## L12 Rh3Zr
optB86b-vdW results
C33: 339 GPa
C44: 152 GPa
C66: 152 GPa

## Rh3Th7 (space group P63mc)
GGA-PBEsol results
total magnetic moment per atom: 0.00 μB per atom